r²SCAN+rVV10 on rescaled rev-vdW-DF2 geometries predicts that substitutional Zr at the Co site 3.0 Å below the Co/Si-terminated CoSi(100) surface (remark: the same calculation in rev-vdW-DF2 missed its lab check on pure metals; the slab may have a lower magnetic state) has an energy of segregation from the corresponding site 4.3 Å deep to this site (negative if favorable) of -1.45 eV.
rev-vdW-DF2 predicts that Ni substituting for one Al atom in the outermost atomic layer of Al-terminated NiAl(100) (remark: this method missed its lab check on pure metals) has an energy of segregation from the corresponding site 5.7 Å deep to this site (negative if favorable) of -0.85 eV.